Calculated properties

compound; system; functional; remark; result
Ge(111), with one H on each top Ge atom; etch step (*Ge)3GeBr + H2O(g) → (*Ge)2GeBr(OH) + *GeH (H2O breaking the Ge-Ge back bond), 1.25 nm² cell; rev-vdW-DF2//r2SCAN+rVV10; r2SCAN+rVV10 missed its lab check on barriers; "activation energy from the adsorbed state 2.22 eV; energy of the transition state relative to the isolated reactants 2.03 eV; reverse activation energy 1.13 eV"
amorphous SiO₂ carrying 2.1 O-bound trimethylsilyl groups and 2.1 OH on each square nanometer; etch step (*O)3Si(OSi(CH3)3) + HCl(g) → (*O)3SiCl + Si(CH3)3(OH)(g) (HCl replacing OSi(CH3)3), at the silicon atom originally bound to oxygen at 1.59, 1.61, 1.65 and 1.65 Å, with the 1.59 Å bond being cleaved, 1.45 nm² slab model; HSE06-D3(BJ)//r2SCAN+rVV10 with a CCSD(T) cluster correction; "r2SCAN+rVV10 missed its lab check on barriers; a higher saddle may lie on the way; one patch of a glass that a learned potential made; one site of one small amorphous model; the saddle covers only a later part of the step"; "activation energy from the adsorbed state 1.58 eV; E(TS) − E(separated reactants) 1.19 eV"